r²SCAN+rVV10 predicts that tetragonal Al2NiCo (P4/mmm) has a calculated electronic band gap of 0.00 eV.

MS-B86bl predicts that Ta4AuHgC2 (P-6m2) has a calculated electronic band gap of 0.00 eV.

r²SCANh predicts that trigonal VInCsCl6 (P312) (spins up-up-down-down) has a calculated electronic band gap of 2.18 eV.

r²SCAN+SOC predicts that AlMo (R-3m) has a calculated electronic band gap of 0.00 eV.